r2SCAN molecular dynamics gives the recoil ejection of Br from the surface of initially clean Al(111) with 4.8 Br atoms added per nm² (kick along the outward normal to the Br atom, which has 1 Br-Al bond to the surface and is outermost, 0.83 nm² cell at 0 K, one trajectory after a recoil of 3.912 eV, the departing fragment being the kicked atoms with any ligands that hung on them, less any that have broken away) a maximum backward pull on the departing fragment of 1.76 eV/Å and a fragment rise at F<sub>max</sub> of 1.31 Å.